InGe2P (Cm)
functional: DD-r²SCANH with spin-orbit coupling
calculated E_gap: 0.97 eV

Al3Te5 (Pmma)
functional: r²SCAN
calculated E_gap: 1.01 eV

Mg₂Nb₂O₇ (C2/c)
functional: HSE06
calculated E_gap: 4.92 eV

SrGaP (Pnma)
functional: HSE06
calculated E_gap: 0.74 eV

Li₄MoO₅ (Cc)
functional: r²SCAN+U
calculated E_gap: 3.00 eV

YHfTaB₆ (P6mm)
functional: r²SCAN
calculated E_gap: 0.00 eV

PdP2 (C2/c)
functional: r²SCAN+rVV10
calculated E_gap: 0.51 eV
measured: band gap = 0.65 eV

LiBTe2 (I-42d)
functional: G0W0 with spin-orbit coupling
calculated E_gap: 2.15 eV

HgCdZn₂S₄ (I-42m)
functional: r²SCAN
calculated E_gap: 1.40 eV

pyrite-type CdSe₂ (Pa-3)
functional: HSE06
calculated E_gap: 1.50 eV

trifluorosulfonium tetrafluoroborate ((SF₃)(BF₄)) (R3)
functional: an optimally tuned hybrid
calculated E_gap: 11.64 eV

ZnCo₂Te₄ (Fd-3m)
functional: r²SCAN
calculated E_gap: 0.00 eV

Ba₁₆InGa₇Nb₈O₄₈ (Fm-3m)
functional: r²SCAN
calculated E_gap: 3.74 eV

SrBrF₅ (P-1)
functional: PBE0
calculated E_gap: 6.26 eV

Cu7Ni4Ti2VO14 (C2/m)
functional: r²SCAN+U
calculated E_gap: 0.00 eV

CsTlCdTe₂Se (Cc)
functional: HSE06
calculated E_gap: 1.20 eV